First-principles data

r2SCAN+U gives Na3V(AsO4)(CO3) (P21/m) an electric field gradient Vzz at As of -0.80 ×10²¹ V/m², an EFG asymmetry (As) of 0.68, a modulus of the arsenic nuclear quadrupole coupling e²Qq/h of 6.04 MHz and a highest As NQR frequency of 3.24 MHz.

r2SCAN predicts that Ti6NiZn5 (Immm, No. 71) has an electric field gradient Vzz at Ni of 1.61 ×10²¹ V/m², an EFG asymmetry (Ni) of 0.25, a modulus of the nickel nuclear quadrupole coupling e²Qq/h of 6.31 MHz and a highest Ni NQR frequency of 3.19 MHz.

r2SCAN predicts that Ca3CoIn3Sn2 (P-62m, No. 189) has an electric field gradient Vzz at Ca of 0.88 ×10²¹ V/m², an EFG asymmetry (Ca) of 0.43, a modulus of the calcium nuclear quadrupole coupling e²Qq/h of 0.864 MHz, a highest Ca NQR frequency of 0.182 MHz, an electric field gradient Vzz at Co of 5.88 ×10²¹ V/m² and an EFG asymmetry (Co) of 0.02.

r2SCAN predicts that PbZrO4 (I41md, No. 109) has an electric field gradient Vzz at Pb of 16.2 ×10²¹ V/m², an EFG asymmetry (Pb) of 0.45, an electric field gradient Vzz at Zr of 7.50 ×10²¹ V/m², an EFG asymmetry (Zr) of 0.38, a modulus of the zirconium nuclear quadrupole coupling e²Qq/h of 31.9 MHz and a highest Zr NQR frequency of 9.33 MHz.

r2SCAN gives CaNiGa4 (Cmcm, No. 63) an electric field gradient Vzz at Ca of 1.79 ×10²¹ V/m², an EFG asymmetry (Ca) of 0.10, a modulus of the calcium nuclear quadrupole coupling e²Qq/h of 1.77 MHz, a highest Ca NQR frequency of 0.378 MHz, an electric field gradient Vzz at Ni of -1.44 ×10²¹ V/m² and an EFG asymmetry (Ni) of 0.30.

r2SCAN gives K3Ag(SO4)2 (P-3m1, No. 164) an electric field gradient Vzz at Ag of -1.39 ×10²¹ V/m², an EFG asymmetry (Ag) of 0.00, an electric field gradient Vzz at S of -1.66 ×10²¹ V/m², an EFG asymmetry (S) of 0.00, a modulus of the sulfur nuclear quadrupole coupling e²Qq/h of 2.79 MHz and a highest S NQR frequency of 1.39 MHz.

r2SCAN gives LiLaSbH (P4/nmm) an electric field gradient Vzz at H of -0.148 ×10²¹ V/m², an EFG asymmetry (H) of 0.00, a modulus of the hydrogen nuclear quadrupole coupling e²Qq/h of 0.010 MHz and a highest H NQR frequency of 0.008 MHz.

r2SCAN+U gives MgCo4O8 (R3m, No. 160) an electric field gradient Vzz at Mg of -1.46 ×10²¹ V/m², an EFG asymmetry (Mg) of 0.00, a modulus of the magnesium nuclear quadrupole coupling e²Qq/h of 7.04 MHz and a highest Mg NQR frequency of 2.11 MHz.

r2SCAN+rVV10 gives PbGa2Br4 (Cmmm) an electric field gradient Vzz at Pb of 2.84 ×10²¹ V/m², an EFG asymmetry (Pb) of 0.61, an electric field gradient Vzz at Ga of 0.45 ×10²¹ V/m², an EFG asymmetry (Ga) of 0.24, a modulus of the gallium nuclear quadrupole coupling e²Qq/h of 1.85 MHz and a highest Ga NQR frequency of 0.932 MHz.

r2SCAN gives ScHfNi2 (Amm2, No. 38) an electric field gradient Vzz at Sc of -0.89 ×10²¹ V/m², an EFG asymmetry (Sc) of 0.69, a modulus of the scandium nuclear quadrupole coupling e²Qq/h of 4.75 MHz, a highest Sc NQR frequency of 0.967 MHz, an electric field gradient Vzz at Hf of 4.04 ×10²¹ V/m² and an EFG asymmetry (Hf) of 0.32.

r2SCAN gives RhIn4 (P4/mmm, No. 123) an electric field gradient Vzz at In of 17.5 ×10²¹ V/m², an EFG asymmetry (In) of 0.25, a modulus of the indium nuclear quadrupole coupling e²Qq/h of 326 MHz and a highest In NQR frequency of 54.0 MHz.

r2SCAN predicts that YZrP2 (R-3m, No. 166) has an electric field gradient Vzz at P of -0.26 ×10²¹ V/m² and an EFG asymmetry (P) of 0.00.

r2SCAN gives BaCa6Mg6 (Immm, No. 71) an electric field gradient Vzz at Ba of 1.42 ×10²¹ V/m², an EFG asymmetry (Ba) of 0.26, a modulus of the barium nuclear quadrupole coupling e²Qq/h of 8.09 MHz and a highest Ba NQR frequency of 4.09 MHz.

r2SCAN predicts that ScRh6Ga5 (Cmmm, No. 65) has an electric field gradient Vzz at Sc of -0.18 ×10²¹ V/m², an EFG asymmetry (Sc) of 0.06, a modulus of the scandium nuclear quadrupole coupling e²Qq/h of 0.933 MHz and a highest Sc NQR frequency of 0.200 MHz.

r2SCAN+rVV10 predicts that K2NaScBi2 (Ibam, No. 72) has an electric field gradient Vzz at Bi of 19.6 ×10²¹ V/m², an EFG asymmetry (Bi) of 0.01, a modulus of the bismuth nuclear quadrupole coupling e²Qq/h of 200 MHz and a highest Bi NQR frequency of 33.4 MHz.

r2SCAN predicts that ThCu3Al2 (Cmmm, No. 65) has an electric field gradient Vzz at Th of -2.45 ×10²¹ V/m², an EFG asymmetry (Th) of 0.65, a modulus of the thorium nuclear quadrupole coupling e²Qq/h of 184 MHz, a highest Th NQR frequency of 51.5 MHz, an electric field gradient Vzz at Al of 0.64 ×10²¹ V/m² and an EFG asymmetry (Al) of 0.71.

r2SCAN predicts that LiMgF3 (R3c) has an electric field gradient Vzz at Li of 0.071 ×10²¹ V/m², an EFG asymmetry (Li) of 0.00, a modulus of the lithium nuclear quadrupole coupling e²Qq/h of 0.068 MHz, a highest Li NQR frequency of 0.034 MHz, an electric field gradient Vzz at Mg of 0.116 ×10²¹ V/m² and an EFG asymmetry (Mg) of 0.00.

r2SCAN+U predicts that NiFe(BO3)2 (R-3, No. 148) has an electric field gradient Vzz at Ni of -0.25 ×10²¹ V/m², an EFG asymmetry (Ni) of 0.00, a modulus of the nickel nuclear quadrupole coupling e²Qq/h of 0.994 MHz, a highest Ni NQR frequency of 0.497 MHz, an electric field gradient Vzz at Fe of -2.34 ×10²¹ V/m² and an EFG asymmetry (Fe) of 0.00.

r2SCAN+rVV10 predicts that Cr2VTe6 (C2/m) has an electric field gradient Vzz at Cr of 1.01 ×10²¹ V/m², an EFG asymmetry (Cr) of 0.75, a modulus of the chromium nuclear quadrupole coupling e²Qq/h of 3.68 MHz, a highest Cr NQR frequency of 2.00 MHz, an electric field gradient Vzz at V of -1.82 ×10²¹ V/m² and an EFG asymmetry (V) of 0.19.

r2SCAN+rVV10 predicts that Cs2ZrI4Cl2 (C2/m, No. 12) has an electric field gradient Vzz at Cs of -1.49 ×10²¹ V/m², an EFG asymmetry (Cs) of 0.84, a modulus of the cesium nuclear quadrupole coupling e²Qq/h of 0.123 MHz, a highest Cs NQR frequency of 0.024 MHz, an electric field gradient Vzz at Zr of -9.42 ×10²¹ V/m² and an EFG asymmetry (Zr) of 0.07.

r2SCAN predicts that Sr2Rh2Sb (C2/c, No. 15) has an electric field gradient Vzz at Sr of 7.31 ×10²¹ V/m², an EFG asymmetry (Sr) of 0.98, a modulus of the strontium nuclear quadrupole coupling e²Qq/h of 53.9 MHz, a highest Sr NQR frequency of 8.24 MHz, an electric field gradient Vzz at Rh of -7.77 ×10²¹ V/m² and an EFG asymmetry (Rh) of 0.51.

r2SCAN predicts that Sc4PdCu2Al (R-3m, No. 166) has an electric field gradient Vzz at Pd of 0.03 ×10²¹ V/m², an electric field gradient Vzz at Cu of 0.74 ×10²¹ V/m², an EFG asymmetry (Cu) of 0.00, a modulus of the copper nuclear quadrupole coupling e²Qq/h of 3.91 MHz, a highest Cu NQR frequency of 1.96 MHz and an electric field gradient Vzz at Al of -0.67 ×10²¹ V/m².

r2SCAN predicts that CsCa(CO3)2 (C2/c) has an electric field gradient Vzz at Cs of -2.67 ×10²¹ V/m², an EFG asymmetry (Cs) of 0.88, a modulus of the cesium nuclear quadrupole coupling e²Qq/h of 0.222 MHz, a highest Cs NQR frequency of 0.044 MHz, an electric field gradient Vzz at Ca of -1.42 ×10²¹ V/m² and an EFG asymmetry (Ca) of 0.91.

r2SCAN gives Ca4PNSe (Cmcm, No. 63) an electric field gradient Vzz at P of -2.85 ×10²¹ V/m², an EFG asymmetry (P) of 0.13, an electric field gradient Vzz at N of 2.14 ×10²¹ V/m², an EFG asymmetry (N) of 0.05, a modulus of the nitrogen nuclear quadrupole coupling e²Qq/h of 1.06 MHz and a highest N NQR frequency of 0.807 MHz.